HSE06 run on Ba2Mg in I4/mmm finished: lowest zone-centre optic mode frequency (negative when imaginary) = 56.95 cm^-1
TPSS run on Ta6PtSn in Pm-3 (remark: doubtful: the average over energy may be far from the value at the Fermi level itself, and can even change the other way) finished: density of states N(E) averaged over approximately EF ± 0.2 eV = 1.395 states/eV per atom
r2SCAN run on YAu4Ag2 in I4/mmm finished: volume = 19.3 Å³/atom
PET-MAD-S 1.6 (machine-learned potential) run on Cd5SSe3Te in R3m, uniaxial [11-20] strain of +2.4% finished: E_strain = 2.182 meV/atom, stress along the uniaxial loading direction (positive for tension) = 0.991 GPa
LDA run on Au2AgZn in Pm (remark: doubtful: it includes the strain energy of another functional's geometry) finished: enthalpy of formation = -0.10 eV atom⁻¹
PET-OMat-S (machine-learned potential) run on ScTaC2 in R-3m finished: GH = 171.9 GPa, isotropic Young's modulus in the Voigt–Reuss–Hill (VRH) scheme = 413.2 GPa, single-crystal elastic constant C11 = 471.2 GPa, single-crystal elastic constant C12 = 113.7 GPa, single-crystal elastic constant C13 = 120.6 GPa, single-crystal elastic constant C33 = 426.8 GPa
PBEsol run on TiWSi4 in F222 (remark: without LO-TO splitting) finished: top zone-centre optical mode = 453 cm^-1
PBEsol+SOC run on Fe2Si in P-3m1, +1.5% shear strain between [0001] and [11-20] finished: density of states N(E) averaged over approximately EF ± 0.2 eV = 0.589 states/eV per atom, maximum local spin moment = 2.515 μB, highest atom-resolved orbital moment mL in absolute value = 0.044 μB